Computed values

MEAM (force field) run on FeCoNi6 intermetallic in No. 166 (remark: without LO-TO splitting) finished: highest-frequency Γ mode without LO–TO splitting = 302 cm-1
PBE run on HfZr2O6 (hafnium zirconium oxide) in No. 164, at 4 GPa finished: effective mass of electrons = 0.91 m0
PBE+D3(BJ) run on W3MoSe8 in Imm2, -4.5% biaxial strain in the (010) plane, other dimensions held finished: mean nearest-neighbour distance = 2.507 Å, min. Mo–1NN distance = 2.502 Å, maximum first-shell Mo–neighbour separation r_max = 2.504 Å
revPBE run on NaO3Cl in No. 198 (remark: doubtful: it includes the strain energy of another functional's geometry) finished: formation enthalpy = -0.5 eV/atom [lab value: formation enthalpy = -365.8 kJ/mol (298 K)]